ordered GaSb0.25P0.75 (P-43m) by SCAN (remark: doubtful: it includes the strain energy of another functional's geometry) → ΔH_mix relative to GaSb (F-43m) and GaP (F-43m) 67.88 meV per atom